Simulation summary

Formula & System & Functional & Remark & Quadrupole coupling C_Q of ¹⁷O [MHz] \\
\hline
amorphous InGaZnO4 & O atom (bonded to 3 Ga at 1.83 to 2.11 Å), defect-free, quenched sample 1 & LAK on r2SCAN geometries & such values missed their lab check; a learned potential made the glass & 5.72 \\